Computed values

Compound  System  Method  Remark  Activation barrier from the adsorbed reactant [eV]
the reaction cyclo[CH2CH2CH2CHCH2CH2CHCH]* → cod* + H* on Rh(100)  cod: 1,5-cyclooctadiene  rev-vdW-DF2  this method missed its lab check  0.44
the reaction SiH3CH3* → CH3* + SiH3* on Si-terminated tetragonal WSi2(112) precovered with 16.9 F per nm²  1.24 nm² cell  rev-vdW-DF2  this method missed its lab check on clean surfaces' barriers; the surface itself rearranges; the layer rearranges into a lower form than its reference; the layer has a lower arrangement that the search missed; the barrier may be too high, as the path starts above the reactants' lowest state; counts from the reactant's rearranged layer; the top may be too high, as its layer is in a higher form than the reactant's; may include a further rebuilding of the surface; only an estimate, as no saddle converged  5.76
Ir(acac)(CO)₂* → Ir(CH₃C(O)CC(CH₃)O)(CO)₂* + H* on Ir(211) with 7.7 preadsorbed CO per nm²  1.82 nm² cell, acac: acetylacetonate  RPBE//rev-vdW-DF2  an adsorbed state may be short-lived; it may split as it lands; the barrier may be far too high, as the path may not begin at the reactant's lowest pose; the reactant is unbound in this method, so this means little  0.67
transfer of one hydrogen atom from SiH₂Cl₂* to the surface, leaving SiHCl₂*, on CoSi(100) (Co/Si-terminated, 3.4 preadsorbed CH₂CHCH₂/nm²)  surface cell area 1.17 nm²  r2SCAN+rVV10//rev-vdW-DF2  the same calculation in rev-vdW-DF2 missed its lab check on clean surfaces' barriers; the layer rearranges into a higher form than its reference, and a lower one may exist; an adsorbed state may be short-lived; it may split as it lands; the slab's lower magnetic state isn't used  0.24